Calculated properties

- NiSeO4 (space group C2/c): r2SCAN+U electron effective mass m* 6.20 m0
- AlTlLi₂Se₄ (space group I4̄): r2SCAN+rVV10 electron effective mass m* 0.37 m0
- Al₂SeS₂ (space group C2/m): r2SCAN+rVV10 electron effective mass m* 0.64 m0
- KH₂PO₄ (space group P2₁/c): r²SCAN electron effective mass m* 0.53 m0
- C8H6Br2HgN4 (space group P21/c): r2SCAN+rVV10 electron effective mass m* 3.40 m0
- MnN₂F₄ (space group C2/m): r2SCAN+U+rVV10 electron effective mass m* 16.00 m0
- W₂AgLaO₈ (space group C2/m): r²SCAN electron effective mass m* 1.90 m0
- PaGaLiCl₆ (space group P3̄1c): r2SCAN+rVV10 electron effective mass m* 37.00 m0
- Cu₂YO₄ (space group I4₁/a): r²SCAN electron effective mass m* 1.10 m0
- Cs3Pb2(CO3)3I (space group C2/m): r²SCAN electron effective mass m* 2.40 m0
- Bi₂ScRbCs₂ (space group Ibam): r2SCAN+rVV10 electron effective mass m* 0.39 m0
- Cs4IrO4 (space group I4/m): r2SCAN+rVV10 electron effective mass m* 14.00 m0
- Co₂RbCs₃Cl₈ (space group P3̄m1): r2SCAN+U+rVV10 electron effective mass m* 39.00 m0
- RhCaF₆ (space group P312): r²SCAN electron effective mass m* 31.00 m0
- ZrPbS₃ (space group Pnma): r²SCAN electron effective mass m* 0.91 m0
- C₃₀H₃₄O₈ (space group C2): r2SCAN+rVV10 electron effective mass m* 8.50 m0